formula, symmetry, case, method, remark, result
Fe2TiZr, "P4/mmm, #123", "magnesium substitutional on titanium, 1 in 8", r2SCAN+SOC, -, electronic density of states near the Fermi level (within about 0.4 eV) 0.301 states/eV per atom
Al2Nb2Ti3C3, "R-3m, #166", "neutral carbon vacancy (next to 3 Nb and 3 Ti), 40-atom cell, from the pure elements", r2SCAN meta-GGA, -, E_f 2.33 eV
AlInCu2S4, "Fmm2, #42", -, revM06, -, threshold energy for strong absorption (10 per micrometer) 4.580 eV; optical reflectance for 589 nm light 15.47 %; RI at 589 nm 2.297; k (589 nm) 0.000; RI at 193 nm 2.851; k (193 nm) 0.522
ZnS, P3m1, "Ir substituting for Zn (site 5 of 8), 1 in 24", r2SCAN meta-GGA, doubtful: two programs disagree under PBEsol, maximum local spin moment 1.558 Bohr magnetons